First-principles data

LDA predicts that In2YAl3N6 in Cm has a me* of 0.23 m_e.

LDA predicts that Sr2TiMnO6 in Fm-3m ((001) biaxial strain, ε = +2.4%) (remark: doubtful) has a me* of 0.53 m_e.

rev-vdW-DF2 gives ScBN2 in Pna2_1 a me* of 0.99 m_e.

LDA gives InGa3Se3S in P3m1 (at 4.5 GPa) (remark: doubtful) a me* of 0.10 m_e.

PBE+D3(BJ) predicts that Sb2SSeTe in R3m has a me* of 0.16 m_e.

r2SCAN gives Ga3AlN4 in Pm a me* of 0.22 m_e.

r2SCAN predicts that tetragonal rutile SnO2 ((001) biaxial strain, ε = -0.8%) has a me* of 0.22 m_e. Measurements on unstrained SnO2 (P42/mnm) find an electron mass of 0.3 m_e (density-of-states).

LDA predicts that Pd3P2S8 in P-3m1 has a me* of 1.04 m_e.

r2SCAN gives cubic NaTaO3 in Pm-3m (remark: doubtful) a me* of 0.42 m_e.

rev-vdW-DF2 gives Cr2Cl3I3 in Amm2 (remark: doubtful) a me* of 1.21 m_e.

GFN1-xTB (tight binding) gives 24R-SiC ((0001) biaxial strain, ε = -1.5%) a me* of 0.58 m_e. As measured, unstrained SiC (phase not stated) has an electron mass of 0.6 m_e (mean value).

SCAN gives Bi2S3 in Pnma (on the lattice of Bi2Se3) a me* of 0.36 m_e.